Simulation summary

formula & method & remark & Ea relative to separately adsorbed reactants [eV] \\
\hline
reaction between adsorbed cyclo[C(C(CH)(CH3))CHCHC(CH2)CHCH] and adsorbed O that yields adsorbed cyclo[C(C(C)(CH3))CHCHC(CH2)CHCH] and OH on Ru(0001) & optB88-vdW//rev-vdW-DF2 & the same calculation in rev-vdW-DF2 missed its lab check & 1.42 \\
the reaction BF* + H* → HF* + B* on Mo(110) & rev-vdW-DF2 & this method missed its lab check; only an estimate, as no saddle converged & 2.57 \\
reaction Rh(CH2CHCHCH2)(Cp)* + O* → Rh(Cp)* + CH2CHCHCH2O* on Rh(111) & r2SCAN+rVV10//rev-vdW-DF2 & the same calculation in rev-vdW-DF2 missed its lab check; DFT didn't follow the whole path; the slab's lower magnetic state isn't used & 2.27 \\
the reaction CH* + O* → OH* + C* on Ir(211) & RPBE//rev-vdW-DF2 & - & 1.54 \\